Calculated properties

When trigonal Cu2MgSi2Sr [P-3m1, trigonal] is calculated with DFT-HSE06 (remark: without LO-TO splitting), the highest zone-center phonon frequency is 296 cm-1. When LaAgSi [I41md] (+1.2% biaxial strain in the (001) plane) is calculated with DFT-HSE06 (remark: without LO-TO splitting), the highest zone-center phonon frequency is 290 cm-1. When Cd2SSe [I-42d] is calculated with Stillinger-Weber (force field), the volume is 26 Å³/atom. When MnCr2S4 [P-1] is calculated with DFT (LDA) (remark: doubtful: it includes the strain energy of another functional's geometry), the formation energy is -0.9 eV/atom. When cubic Cu2InTa [Fm-3m, cubic] is calculated with PET-OMat-S (machine-learned potential) (remark: without LO-TO splitting), the highest zone-center phonon frequency is 174 cm-1. When Rh3P3I5Cl [P31m] is calculated with PET-MAD-S 1.6+D3(BJ) (machine-learned potential), the volume is 25 Å³/atom. When trigonal As2B2GaN [P3m1, trigonal] is calculated with DFT-PBEsol (remark: without LO-TO splitting), the highest zone-center phonon frequency is 911 cm-1. When InAl3PAs3 [Pmm2] (-1% uniaxial strain along [010]) is calculated with r2SCAN+D3(BJ)-ATM, the static dielectric constant is 11. We ran vdW-DF-cx on Ca2AlNbO6 [Fm-3m] and found that its mean electron effective mass is 0.79 m_e. We ran PBEsol+SOC on rhombohedral AgNi2Ru [R-3m, rhombohedral] and found that its density of states within about 0.2 eV of the Fermi level is 1.190 states/eV per atom. When monoclinic ordered HfS1.5Se0.5 [Pm, monoclinic] (-0.75% isotropic strain within the (100) plane) is calculated with CAM-B3LYP, the theoretical smallest direct gap is 4.272 eV. When cubic AgBr6Fr2Lu [Fm-3m, cubic] (+1.5% [110] uniaxial strain, lateral dimensions fixed) is calculated with PET-MAD-S 1.6 (machine-learned potential), the energy relative to the unstrained cell is 0.834 meV/atom and the uniaxial stress, positive in tension is 0.493 GPa. When Ru2CoAl3 [P4/mmm] is calculated with MS2 (remark: doubtful: it includes the strain energy of another functional's geometry), the formation energy is -0.6 eV/atom. When rhombohedral PbSi2Sn [R3m, rhombohedral] is calculated with DFT-r2SCAN, the elastic Debye temperature is 234.8 K. We ran DFT-PBEsol on monoclinic BaMg4O5 [C2/m, monoclinic] and found that its hole mass (harmonic mean over directions) is 0.982 m_e, its shear modulus (Hill average) is 68.94 GPa, its Young's modulus (Hill average) is 167.4 GPa, its Poisson's ratio (Hill average) is 0.214 and its longitudinal speed of sound in a polycrystal is 6.636 km/s. When LiYNiSi [F-43m] is calculated with AM05, the lowest optical phonon at the zone centre (negative if imaginary) is 185.7 cm⁻¹.